First-principles data

Within r²SCAN+rVV10, In4Sb2S9 (P-3c1) is found to have a calculated Kane energy at the minimum direct band gap of 0.11 eV.

Within r2SCAN, Au2BaGeSe4 (I222) is found to have a calculated Kane energy at the minimum direct band gap of 0.07 eV.

Within r²SCAN+rVV10, As2Te2Se (R-3m) is found to have a calculated Kane energy at the minimum direct band gap of 1.01 eV.

Within r2SCAN, Mo2AlKO8 (P-3m1) is found to have a calculated Kane energy at the minimum direct band gap of 0.00 eV.